First-principles data

rhombohedral Bi (+0.75% shear, axes [1-100] and [11-20]) was studied in r2SCAN meta-GGA, where its avg. NN distance rNN equals 3.072 Å, its shortest Bi–neighbor distance in the first coordination shell equals 3.072 Å and its maximum first-shell Bi–neighbour separation r_max equals 3.640 Å.

triclinic Sc2HfZr2Co2 (No. 1) (uniaxially strained by +2% along [100], zero transverse strain) was studied in r2SCAN meta-GGA, where its avg. NN distance rNN equals 2.587 Å, its shortest Zr–neighbor distance in the first coordination shell equals 2.520 Å and its maximum first-shell Zr–neighbour separation r_max equals 2.796 Å.

tetragonal KAlSiO4 (No. 82) (-1.5% biaxial (001) strain at constant perpendicular cell length) was studied in HSE06 hybrid DFT, where its avg. NN distance rNN equals 1.792 Å, its shortest K–neighbor distance in the first coordination shell equals 2.734 Å and its maximum first-shell K–neighbour separation r_max equals 2.734 Å.

tetragonal MgCd2Zn2O5 (No. 119) (+1.6% biaxial (001) strain at constant perpendicular cell length) was studied in r2SCAN meta-GGA, where its avg. NN distance rNN equals 2.048 Å, its shortest Cd–neighbor distance in the first coordination shell equals 2.216 Å and its maximum first-shell Cd–neighbour separation r_max equals 2.219 Å.

Within r2SCAN meta-GGA, cubic Hf6AlGaN (No. 216) (lattice parameters set to Hf6InGaN values) is found to have an avg. NN distance rNN of 2.430 Å and an average Al-site bond length (12 nearest neighbors) of 3.104 Å.

tetragonal MnRh5Ag2 (No. 139) (lattice parameters set to MnRh5Cu2 values) was studied in DFT (PBEsol), where its avg. NN distance rNN equals 2.557 Å and its average Ag-site bond length (12 nearest neighbors) equals 2.686 Å.

Within HSE06 hybrid DFT, ε-FeSi (No. 198) (uniaxially strained by +3% along [110], zero transverse strain) is found to have an avg. NN distance rNN of 2.258 Å, a shortest Fe–neighbor distance in the first coordination shell of 2.242 Å and a maximum first-shell Fe–neighbour separation r_max of 2.748 Å.

tetragonal W3Pd2 (No. 139) (+3% biaxial (110) strain at constant perpendicular cell length) was studied in r2SCAN meta-GGA, where its avg. NN distance rNN equals 2.738 Å, its shortest Pd–neighbor distance in the first coordination shell equals 2.738 Å and its maximum first-shell Pd–neighbour separation r_max equals 2.934 Å.

Within DFT (PBEsol), NiRu (Pm-3m) (on the lattice of NiFe) is found to have an avg. NN distance rNN of 2.432 Å and an average Ru-site bond length (8 nearest neighbors) of 2.432 Å.

Within r2SCAN meta-GGA, rhombohedral Mn4Ir2Co (No. 166) (lattice parameters set to Ti4Ir2Co values) is found to have an avg. NN distance rNN of 2.611 Å and a mean radius of the first coordination shell around the manganese site of 2.760 Å.

Within r2SCAN meta-GGA, monoclinic InAuAs2 (No. 12) (+1.6% biaxial (001) strain at constant perpendicular cell length) is found to have an avg. NN distance rNN of 2.612 Å, a shortest As–neighbor distance in the first coordination shell of 2.500 Å and a maximum first-shell As–neighbour separation r_max of 2.561 Å.

Within r2SCAN meta-GGA, monoclinic Pt3PdGe4 (No. 6) (lattice parameters set to Pt3NiGe4 values) is found to have an avg. NN distance rNN of 2.464 Å and an average Pd-site bond length (10 nearest neighbors) of 2.704 Å.

Within r2SCAN meta-GGA, cubic Ni2AuAl (No. 216) (lattice parameters set to Ni2AuSn values) is found to have an avg. NN distance rNN of 2.679 Å and an average Al-site bond length (8 nearest neighbors) of 2.679 Å.

Within DFT (PBEsol), tetragonal SmLuSi (No. 139) (lattice parameters set to SmScSi values) is found to have an avg. NN distance rNN of 2.941 Å and an average Lu-site bond length (8 nearest neighbors) of 2.945 Å.

rhombohedral Fe2AsI (No. 160) (lattice parameters set to Fe2AsBr values) was studied in DFT (PBEsol), where its avg. NN distance rNN equals 2.321 Å and its average I-site bond length (4 nearest neighbors) equals 2.477 Å.

trigonal Ir2Cu3Al3 (No. 156) (+1.5% biaxial (0001) strain at constant perpendicular cell length) was studied in r2SCAN meta-GGA, where its avg. NN distance rNN equals 2.482 Å, its shortest Ir–neighbor distance in the first coordination shell equals 2.440 Å and its maximum first-shell Ir–neighbour separation r_max equals 2.785 Å.

tetragonal Fe6PtPdNi2 (No. 99) (-4.5% biaxial (001) strain at constant perpendicular cell length) was studied in DFT (PBEsol), where its avg. NN distance rNN equals 2.424 Å, its shortest Ni–neighbor distance in the first coordination shell equals 2.412 Å and its maximum first-shell Ni–neighbour separation r_max equals 2.530 Å.

Within r2SCAN meta-GGA, trigonal In2Al2NP3 (No. 156) (lattice parameters set to Ga2Al2NP3 values) is found to have an avg. NN distance rNN of 2.228 Å.

Within r2SCAN meta-GGA, BaAu2SiS3Se (P1) (on the lattice of BaAg2SiS3Se) is found to have an avg. NN distance rNN of 2.363 Å and an average Au-site bond length (5 nearest neighbors) of 2.723 Å.

Within HSE06 hybrid DFT, Be2Cd3SSe4 (I-4m2) (+3% biaxial strain in the (001) plane, other dimensions held) is found to have an avg. NN distance rNN of 2.486 Å, a shortest Se–neighbor distance in the first coordination shell of 2.342 Å and a maximum first-shell Se–neighbour separation r_max of 2.659 Å.

Within r²SCAN+rVV10, monoclinic GeBiSbTe4 (No. 8) (-3.6% biaxial (100) strain at constant perpendicular cell length) is found to have an avg. NN distance rNN of 2.942 Å, a shortest Sb–neighbor distance in the first coordination shell of 2.940 Å and a maximum first-shell Sb–neighbour separation r_max of 3.181 Å.

tetragonal LaCoAs (No. 109) (lattice parameters set to LaPtAs values) was studied in r2SCAN meta-GGA, where its avg. NN distance rNN equals 2.709 Å and its average Co-site bond length (3 nearest neighbors) equals 2.490 Å.

Within DFT (PBEsol), tetragonal CoZn3 (No. 139) (lattice parameters set to CoNi3 values) is found to have an avg. NN distance rNN of 2.440 Å and an average Zn-site bond length (12 nearest neighbors) of 2.448 Å.

cubic Mn6FeGaO2 (No. 225) (lattice parameters set to Mn6FeGaN2 values) was studied in DFT (PBEsol), where its avg. NN distance rNN equals 1.989 Å and its average O-site bond length (6 nearest neighbors) equals 1.836 Å.

Within r2SCAN meta-GGA, Zr2SiC (P63/mmc) (on the lattice of Zr2GaC) is found to have an avg. NN distance rNN of 2.483 Å and an average Si-site bond length (12 nearest neighbors) of 3.137 Å.

Within HSE06 hybrid DFT, FrK2NbO4 (I-42m) (+4.5% shear strain between [110] and [001]) is found to have an avg. NN distance rNN of 2.212 Å, a shortest Nb–neighbor distance in the first coordination shell of 1.843 Å and a maximum first-shell Nb–neighbour separation r_max of 1.852 Å.

Within r2SCAN meta-GGA, orthorhombic V3Cr3Ge2 (No. 25) (+3% shear, axes [010] and [001]) is found to have an avg. NN distance rNN of 2.369 Å, a shortest V–neighbor distance in the first coordination shell of 2.305 Å and a maximum first-shell V–neighbour separation r_max of 2.877 Å.

tetragonal InAlP2 (No. 115) (uniaxially strained by +3% along [001], zero transverse strain) was studied in DFT (PBEsol), where its avg. NN distance rNN equals 2.445 Å, its shortest P–neighbor distance in the first coordination shell equals 2.408 Å and its maximum first-shell P–neighbour separation r_max equals 2.553 Å.

Within r²SCAN+rVV10, monoclinic PbBi2Te2Se2 (No. 10) (uniaxially strained by +3% along [100], zero transverse strain) is found to have an avg. NN distance rNN of 3.025 Å, a shortest Se–neighbor distance in the first coordination shell of 2.886 Å and a maximum first-shell Se–neighbour separation r_max of 3.280 Å.

Within r2SCAN meta-GGA, Hf2Ge (I4/mcm) (+1.5% uniaxial strain along [001], other dimensions held) is found to have an avg. NN distance rNN of 2.783 Å, a shortest Ge–neighbor distance in the first coordination shell of 2.687 Å and a maximum first-shell Ge–neighbour separation r_max of 2.831 Å.

Within rev-vdW-DF2, tetragonal NiO (No. 139) (↑↑↓) is found to have an avg. NN distance rNN of 2.075 Å.

Within r2SCAN meta-GGA, Ni2InBi3 (Amm2) (on the lattice of Ag2InBi3) is found to have an avg. NN distance rNN of 2.755 Å and a mean radius of the first coordination shell around the nickel site of 2.955 Å.